Simulation summary

We ran PBE on the (20-21) surface of LaSi2 (P6/mmm) and found that its workfunction is 3.76 eV.

When the (110) surface plane of CsCl-type IrAl is calculated with r2SCAN+rVV10, the workfunction is 5.16 eV.

We ran PBE on the (010) surface of BaLaGa (Cmcm) and found that its workfunction is 2.25 eV.

We ran PBE on the (111) surface of ZrZn2Al (Fm-3m) and found that its workfunction is 4.22 eV.

We ran PBE on the (112) surface plane of NbPt<sub>2</sub> (Immm, no. 71) and found that its workfunction is 4.47 eV.

We ran r2SCAN on the (110) surface plane of Rh<sub>2</sub>CdGe (P4/mmm, no. 123) and found that its workfunction is 4.50 eV.

When the (100) surface plane of AcS (Fm-3m, no. 225) is calculated with r2SCAN+rVV10, the workfunction is 1.81 eV.

We ran r2SCAN+rVV10 on the (110) surface plane of Pa<sub>3</sub>In (I4/mmm, no. 139) and found that its workfunction is 3.78 eV.

When the (11-20) surface plane of AcGaGe (P6<sub>3</sub>/mmc, no. 194) is calculated with r2SCAN, the workfunction is 3.51 eV.

We ran r2SCAN on the (010) surface plane of HfZr<sub>2</sub> (C2/m, no. 12) and found that its workfunction is 4.24 eV.

When WC (P-6m2) is measured, the work function is 3.6 eV (Richardson value, A = 2.7 A/cm2K2, thermionic emission). When the (100) surface of WC (Fm-3m) is calculated with r2SCAN+rVV10, the workfunction is 4.52 eV.

When the (001) surface plane of Hf<sub>2</sub>Au (I4/mmm, no. 139) is calculated with r2SCAN, the workfunction is 4.52 eV.

We ran PBE on the (0001) surface plane of NaW<sub>2</sub>P<sub>3</sub> (P6<sub>3</sub>/mmc, no. 194) and found that its workfunction is 2.11 eV.

When the (110) surface plane of BaNi<sub>2</sub>Ga<sub>3</sub> (Cmcm, no. 63) (NSP calculation) is calculated with r2SCAN, the workfunction is 2.61 eV.

We ran r2SCAN on the (11-20) surface plane of BaNbS<sub>3</sub> (P6<sub>3</sub>/mmc, no. 194) and found that its workfunction is 4.18 eV.

We ran r2SCAN on the (011) surface of Pt2Mo-type MoNi2 (Immm) (no spin) and found that its workfunction is 5.06 eV.